At the r2SCAN meta-GGA level, the Bi_Te defect in a sheet of Te2SeO7 (1-in-8 replacement) shows an EA of 8.03 eV.
At the DFT-LDA level, a (010)-oriented Bi3InTe6 surface [Cmc21] (7.6 Å thick layer) shows an EA of 4.60 eV.
According to r2SCAN meta-GGA, the (001) surface of CaZnP [C2/m] (18.8 Å film) has an EA of 1.94 eV.
According to PBEsol+D3(BJ), a (11-20)-oriented Zn3S2Se surface [P3m1] (3.9 Å thick layer) has an EA of 3.31 eV.
According to N12, a (001)-oriented SrLa2SnO6 surface [P21/c] (6.0 Å thick layer) has an EA of 2.69 eV.
According to r2SCAN+D3(BJ), a two-dimensional structure of NiSe2 [P-3m1] (thickness 1 layer) has an EA of 4.95 eV.
According to HSE06 hybrid DFT, a two-dimensional structure of HfSn4SSe9 (remark: doubtful) has an EA of 5.41 eV.
According to sX-LDA, a two-dimensional structure of Ge4SSe3 [P21/m] (2 layers thick) has an EA of 3.70 eV.
At the optB88-vdW level, a two-dimensional structure of HfSn2S2Se4 shows an EA of 5.69 eV.
According to r2SCAN meta-GGA, the (001) surface of SnHgS2 [P-1] (9.2 Å film) has an EA of 5.87 eV.
According to HSE06 hybrid DFT, a (100)-oriented CaCu2GeS4 surface [I-42m] (14.5 Å thick layer) has an EA of 3.50 eV.
According to HSE06 hybrid DFT, a (010)-oriented Ag2SiTe3 surface [Imm2] (6.5 Å thick layer) has an EA of 4.68 eV.
At the r2SCAN+rVV10 level, a (001)-oriented Rb2Te5 surface [C2/m] (15.3 Å thick layer) shows an EA of 2.86 eV.
According to HISS, a sheet of CuF3 [C2/m] (1 layer) has an EA of 8.14 eV.
According to DFT-LDA, a (100)-oriented MgCdS2 surface [Pna21] (10.6 Å thick layer) has an EA of 4.29 eV.
According to r2SCAN meta-GGA, a (11-20)-oriented La2FeCoO6 surface [R-3] (8.2 Å thick layer) has an EA of 4.34 eV.
According to HSE06 hybrid DFT, the (11-20) surface of Pb3Se2Te [P-3m1] (6.6 Å film) has an EA of 4.32 eV.
At the DFT-LDA level, a (101)-oriented TlAlPo2 surface [I4/mcm] (10.7 Å thick layer) shows an EA of 3.83 eV.
At the HISS level, a two-dimensional structure of Mo3S2SeTe3 [Cm] (2 layers thick) (remark: doubtful) shows an EA of 4.79 eV.
At the r2SCAN meta-GGA level, a (100)-oriented FrK2CrO4 surface [I-42m] (9.6 Å thick layer) shows an EA of 2.68 eV.
According to HSE12s, the (010) surface of Li2O [Pnma] (7.7 Å film) has an EA of 0.98 eV.
At the HSE06 hybrid DFT level, a (10-10)-oriented MgPb3S4 surface [R-3m] (3.5 Å thick layer) shows an EA of 3.83 eV.
At the N12-SX level, a (100)-oriented Ag2TeI4 surface [I4/m] (16.0 Å thick layer) shows an EA of 4.53 eV.
At the HISS+SOC level, a (010)-oriented Ca2CdSb2 surface [Pnma] (6.9 Å thick layer) shows an EA of 3.64 eV.